sodium superoxide [Cmcm] / r²SCAN / density ρ 2.58 g/cm3 / energy above the convex hull of competing phases -47 meV atom⁻¹ / cohesive energy 3.13 eV/atom; vs experiment: NaO2 (cubic, Fm-3m): density 2.2 g/cm³ (298 K)
ThAu2InAl [P4/nmm] / r²SCAN / density ρ 11.71 g/cm3 / energy above the convex hull of competing phases 43 meV atom⁻¹ / cohesive energy 4.41 eV/atom / Fermi-level density of states 0.40 per eV per atom